Computed values

HfO2, recoiling Hf atom, monoclinic baddeleyite structure, axes a < b < c, β = 99°, bonded to 7 O, 192-atom cell at 0 K, kicked along [-0.6 -0.44 1], 25° from pointing at a bonded neighbour, on a line that passes 0.9 Å from the O atom 2.0 Å ahead, one trajectory after a recoil of 17.2 eV by r2SCAN molecular dynamics (remark: may be off, as a trajectory didn't conserve energy well) → ΔE_pot at 94.81 fs (relative to the pristine crystal) 11.69 eV, ΔE_pot at 139.81 fs (relative to the pristine crystal) 10.75 eV, ΔE_pot at 207.31 fs (relative to the pristine crystal) 8.24 eV, ΔE_pot at 308.55 fs (relative to the pristine crystal) 9.35 eV, ΔE_pot at 462.3 fs (relative to the pristine crystal) 7.92 eV
GaP (F-43m), recoiling Ga atom, bonded to 4 P, 144-atom cell at 0 K, kicked along [1 1 0.17], 28° from pointing at a bonded neighbour, on a line that passes 0.5 Å from the Ga atom 3.8 Å ahead, one trajectory after a recoil of 35.7 eV by r2SCAN molecular dynamics → ΔE_pot at 652.97 fs (relative to the pristine crystal) 17.16 eV, ΔE_pot at 976.46 fs (relative to the pristine crystal) 12.88 eV, ΔE_pot at 1466.91 fs (relative to the pristine crystal) 10.77 eV
AlF3, recoil event initiated on the aluminum sublattice, α-AlF3, CN = 6 (F), 176 atoms, 0 K, knock-on along the Miller–Bravais direction [0.3 0.7 -1 0.59], 9° from the closest bond, miss distance 0.3 Å to the F atom 1.8 Å in front, one MD run with 67.5 eV PKA energy by r2SCAN molecular dynamics → ΔE_pot at 36.02 fs (relative to the pristine crystal) 34.48 eV, ΔE_pot at 53.93 fs (relative to the pristine crystal) 42.75 eV, ΔE_pot at 82.53 fs (relative to the pristine crystal) 45.51 eV, ΔE_pot at 120.96 fs (relative to the pristine crystal) 36.34 eV, ΔE_pot at 179.78 fs (relative to the pristine crystal) 33.73 eV, ΔE_pot at 271.32 fs (relative to the pristine crystal) 24.48 eV
Si2N2O, recoil event initiated on the oxygen sublattice, sinoite lattice with c < b < a, 2-fold Si-coordinated site, cell size 200 atoms, temperature 0 K, [-0.39 1 -0.21] knock-on, 48° off the vector to a bonded neighbour, N atom 2.6 Å ahead with a lateral offset of 0.6 Å, one simulation with 22.6 eV transferred to the struck atom by r2SCAN molecular dynamics → ΔE_pot at 2.73 fs (relative to the pristine crystal) 2.33 eV, ΔE_pot at 4.1 fs (relative to the pristine crystal) 4.31 eV, ΔE_pot at 5.52 fs (relative to the pristine crystal) 5.35 eV, ΔE_pot at 8.61 fs (relative to the pristine crystal) 6.63 eV, ΔE_pot at 12.83 fs (relative to the pristine crystal) 10.50 eV, ΔE_pot at 18.96 fs (relative to the pristine crystal) 12.56 eV
ZnGaInO4, recoil event initiated on the oxygen sublattice, layered, Ga/Zn-ordered structure, axes b < a < c, bonded to 3 In and 1 Zn, 182-atom cell at 0 K, kicked along [-0.12 -1 0.98], 48° from pointing at a bonded neighbour, on a line that passes 0.6 Å from the Ga atom 4.5 Å ahead, one trajectory after a recoil of 15.7 eV by r2SCAN molecular dynamics (remark: may be off, as a trajectory didn't conserve energy well) → ΔE_pot at 2.45 fs (relative to the pristine crystal) 0.80 eV, ΔE_pot at 4.09 fs (relative to the pristine crystal) 2.09 eV, ΔE_pot at 5.76 fs (relative to the pristine crystal) 3.79 eV, ΔE_pot at 8.39 fs (relative to the pristine crystal) 6.34 eV, ΔE_pot at 12.41 fs (relative to the pristine crystal) 7.62 eV, ΔE_pot at 18.44 fs (relative to the pristine crystal) 7.24 eV
Si3N4, recoil event initiated on the silicon sublattice, β-Si3N4 lattice, 182 atoms, T = 0 K, one run, 106 eV primary knock-on atom with 4 bonds to N, launched about 3° off [0001] at 31° to the vector to a bonded neighbour, aimed to miss the Si atom 2.9 Å ahead by 0.1 Å by r2SCAN molecular dynamics → ΔE_pot at 412.98 fs (relative to the pristine crystal) 33.12 eV